First-principles data

- tetragonal AlCd$_2$LiS$_4$ (I-4): HSEsol theoretical least direct gap 3.40 eV, density 3.70 g/cm³, energy above competing phases 4 meV/atom
- cubic Mn$_2$NbAs (Fm-3m): DFT-PBE bulk modulus 222 GPa